Computed values

1. monoclinic LiNi4O5 (C2/m): r2SCAN D(E_F) 0.482 per eV per atom
2. monoclinic Cu21OTe16 (Pm): r2SCAN D(E_F) 0.41 per eV per atom